{"formula": "gallium zinc oxide (amorphous, 1 Ga per 2 Zn)", "case": "O atom (bonded to 1 Ga and 2 Zn at 1.83 to 1.95 Å), quenched structure 6, no defects", "xc": "HSE06 on r²SCAN geometries", "remark": "such values missed their lab check; a learned potential made the glass; the sign means little, as η is near 1", "¹⁷O C_Q [MHz]": 4.55}
{"formula": "gallium zinc oxide (amorphous, 5 Ga per 1 Zn)", "case": "Ga atom (bonded to 4 O at 1.83 to 1.90 Å) (the 2nd highest in coupling of 3 such), quenched structure 7, no defects", "xc": "r2SCAN meta-GGA", "remark": "such values missed their lab check; a learned potential made the glass", "⁷¹Ga quadrupolar coupling constant C_Q [MHz]": -13.0, "electric field gradient asymmetry parameter": 0.69}
{"formula": "zinc-blende AlP", "sg": "F-43m", "case": "interstitial F, charge -1, no free-carrier scattering, 1e20 defects/cm³", "xc": "HSE06 (partly with r²SCAN force constants) + T-matrix and Boltzmann transport", "remark": "the same calculation in r2SCAN missed its lab check on dopants that give free carriers; the defect's scattering is probably a little low; rough, as an atom is too loosely held to be harmonic", "mean phonon-defect scattering rate τ⁻¹ at a frequency of 1 THz [ns⁻¹]": 0.40, "mean phonon-defect scattering rate τ⁻¹ at a frequency of 1.5 THz [ns⁻¹]": 73, "mean phonon-defect scattering rate τ⁻¹ at a frequency of 2 THz [ns⁻¹]": 13, "mean phonon-defect scattering rate τ⁻¹ at a frequency of 3 THz [ns⁻¹]": 99, "mean phonon-defect scattering rate τ⁻¹ at a frequency of 4 THz [ns⁻¹]": 100, "mean phonon-defect scattering rate τ⁻¹ at a frequency of 6 THz [ns⁻¹]": 85}
{"formula": "amorphous In-Ga oxide (In:Ga = 2:1)", "case": "Ga atom (bonded to 5 O; 3.99 Å from the defect) at an O vacancy (charge 0; the missing O was bonded to 3 In and 1 Ga; nearest metals In at 2.0 Å, In at 2.1 Å, In at 2.1 Å, Ga at 2.3 Å and Ga at 4.0 Å)", "xc": "r2SCAN meta-GGA", "remark": "not checked against measurements; a learned potential made the glass; it may ionize in a larger cell; with the core hole its sign may differ", "initial-state contribution to the Ga 1s binding energy shift from the average over Ga atoms in the defect-free film [eV]": -0.16, "initial-state Ga 1s core-level binding energy shift relative to the same atom in the defect-free structure [eV]": 0.06}